Q: What does DFT-r2SCAN give for monoclinic IrWO6 (P21/c, monoclinic)?
A: The mean atoms-in-molecules (AIM) basin volume for Ir is 10.3 Å³, the mean atoms-in-molecules (AIM) basin volume for W is 8.7 Å³ and the mean atoms-in-molecules (AIM) basin volume for O is 13.7 Å³.

Task: estimate the DFT-HSE06 result for Li3YBr6 (C2/c).
Answer: calculated minimum direct band gap 5.39 eV, calculated band gap in the presence of spin-orbit coupling 5.13 eV and calculated direct band gap with SOC 5.33 eV

Q: What does DFT-r2SCAN give for orthorhombic Li7Ba2CuN4 (Imm2, orthorhombic)?
A: The mean atoms-in-molecules (AIM) basin volume for Li is 3.6 Å³, the mean atoms-in-molecules (AIM) basin volume for Ba is 28.0 Å³, the mean atoms-in-molecules (AIM) basin volume for Cu is 21.5 Å³ and the mean atoms-in-molecules (AIM) basin volume for N is 25.5 Å³.

Q: What does DFT-r2SCAN give for hexagonal Mg14GaBi (P-6m2, hexagonal)?
A: The EFG V_zz (Bi) is 18.6 ×10²¹ V/m², the EFG asymmetry parameter η at the Bi site is 0.00, the magnitude of the Bi quadrupole coupling constant is 190 MHz and the maximum bismuth nuclear quadrupole resonance (NQR) frequency is 31.6 MHz.

Task: estimate the r²SCAN+rVV10 result for triclinic C18H20CoN4O6 (P-1, triclinic).
Answer: elastic stiffness C11 30.6 GPa, elastic stiffness C12 17.8 GPa, elastic stiffness C13 18.3 GPa, elastic stiffness C22 51.1 GPa, elastic stiffness C23 16.4 GPa and elastic stiffness C33 46.1 GPa

Task: estimate the r²SCAN+rVV10 result for tetragonal Li2InAlTe4 (I-4, tetragonal).
Answer: electron occupation of the 5s subshell per indium atom 1.1, VBM-referenced center of mass of the occupied In 5s partial DOS -5.54 eV, electron occupation of the 5p subshell per indium atom 1.7, electron occupation of the 3p subshell per aluminum atom 1.8, electron occupation of the 5s subshell per tellurium atom 1.7 and VBM-referenced center of mass of the occupied Te 5s partial DOS -10.33 eV

Task: estimate the DFT-r2SCAN result for orthorhombic Ca4CoSn8 (Pmm2, orthorhombic).
Answer: volume 26.1 Å³ per atom

Task: estimate the r²SCAN+rVV10 result for monoclinic AsOF (P21, monoclinic).
Answer: G 10.2 GPa, elastic modulus 24.3 GPa, lateral contraction ratio ν 0.19, calculated density 3.81 g cm⁻³, hydrostatic bulk modulus 10.7 GPa and elastic anisotropy (universal index) 5.6

Q: What does r²SCAN+rVV10 give for triclinic C16H40As2N2Se6 (P-1, triclinic)?
A: The DOS effective mass m_d* of the conduction band is 4.4 m_e, the conduction-band effective DOS at 300 K is 2.3e+20 cm^-3, the energy of the next conduction band above the lowest one is 0.11 eV, the hole effective mass m_p* is 42 m_e, the m_h* (DOS) is 12 m_e and the effective valence band density of states (300 K) is 1e+21 cm^-3.

Task: estimate the r²SCAN+rVV10 result for orthorhombic KCdICl2 (Cmcm, orthorhombic).
Answer: m_h* (∥ a) 2.2 m_e, c-axis hole effective mass 2.4 m_e and m_h* (∥ b) 8.0 m_e

Q: What does DFT-r2SCAN give for LaIrPd2Al4 (R-3m)?
A: The electron occupation of the 5d subshell per lanthanum atom is 2.1, the band center ε_5d − E_F of occupied La states is -1.62 eV, the electron occupation of the 4f subshell per lanthanum atom is 0.1, the band center ε_4f − E_F of occupied La states is -1.03 eV, the electron occupation of the 5d subshell per iridium atom is 8.2 and the band center ε_5d − E_F of occupied Ir states is -3.61 eV.

Q: What does r²SCAN+U shifted to the HSE06 gap give for monoclinic ZnInVF6 (C2, monoclinic)?
A: The direct absorption onset at α = 1 μm⁻¹ is 3.30 eV, the calculated excess of the optical onset over the energy gap is 0.07 eV, the direct absorption onset at α = 10 μm⁻¹ is 5.89 eV, the linear absorption coefficient (direct transitions, 589 nm) is 0.00 per μm and the photovoltaic efficiency limit of a 0.5 μm film from direct optical transitions is 1.6 %.

Task: estimate the r²SCAN+U result for orthorhombic CoTe2O5 (Pbcn, orthorhombic).
Answer: ∂E_g/∂p -15.8 meV/GPa, calculated bandgap volume deformation potential α_V 1.08 eV, calculated derivative of the smallest direct gap with respect to ln V 1.08 eV, volume scaling exponent of the magnetic moment 0.03 and hydrostatic bulk modulus 68.7 GPa

Task: estimate the DFT-r2SCAN result for tetragonal Sr2Ir4AlGe3 (P-4m2, tetragonal) (remark: metallic, and in good metals electrons carry most of the heat).
Answer: bulk/shear modulus ratio 2.49, speed of sound (longitudinal) 4.42 km/s, transverse sound velocity 2.26 km/s, average speed of sound 2.53 km/s, Debye temperature T_D 284 K and theoretical minimum κ_L 0.71 W/mK

Task: estimate the DFT-r2SCAN result for Nb3VS6 (P6322).
Answer: elastic stiffness C11 217 GPa, elastic stiffness C12 56.6 GPa, elastic stiffness C13 45.2 GPa, elastic stiffness C33 165 GPa and elastic stiffness C44 73.4 GPa

Q: What does r²SCAN+U give for cubic Sr2MnSnO6 (Fm-3m, cubic)?
A: The electron occupation of the 2p subshell per oxygen atom is 5.2 and the VBM-referenced center of mass of the occupied O 2p partial DOS is -2.24 eV.

Q: What does DFT-r2SCAN give for rhombohedral Mg2InUS6 (R3, rhombohedral)?
A: The nearest-neighbour bond length d(Mg–S) is 2.54 angstrom, the nearest-neighbour bond length d(In–S) is 2.58 angstrom and the nearest-neighbour bond length d(U–S) is 2.62 angstrom.

Q: What does r²SCAN+rVV10 give for La7BiBr12 (R-3m)?
A: The formation energy from the elements is -1.93 eV/atom.

Q: What does DFT-HSE06 give for K2NiF4-type Ba2ZrS4?
A: The calculated band-gap energy is 1.36 eV.

Q: What does DFT-r2SCAN give for monoclinic La2SnF8 (C2/m, monoclinic)?
A: The nearest-neighbour bond length d(La–F) is 2.38 angstrom and the nearest-neighbour bond length d(Sn–F) is 2.46 angstrom.

Task: estimate the DFT-r2SCAN result for Ni3Zn2Al2 (R-3m).
Answer: product of resistivity and electron mean free path along the least favourable axis 15.1 ×10⁻¹⁶ Ω m²

Q: What does DFT-r2SCAN give for Ta3GeB (Cmcm)?
A: The Re ε_r at 633 nm wavelength is 1.7 and the imaginary dielectric function ε_2(633 nm) is 21.

Q: What does r²SCAN+rVV10 give for Cs2CaMgAs2 (P-4m2)?
A: The electron effective mass in the ab plane is 0.24 m_e and the effective mass of electrons along the crystallographic c axis is 0.46 m_e.

Task: estimate the DFT-r2SCAN result for tetragonal Ca2NiCu3Sb4 (P-4m2, tetragonal).
Answer: EFG V_zz (Ca) 0.66 ×10²¹ V/m², EFG asymmetry parameter η at the Ca site 0.60, magnitude of the Ca quadrupole coupling constant 0.652 MHz, maximum calcium nuclear quadrupole resonance (NQR) frequency 0.134 MHz, EFG V_zz (Ni) 0.49 ×10²¹ V/m² and EFG asymmetry parameter η at the Ni site 0.00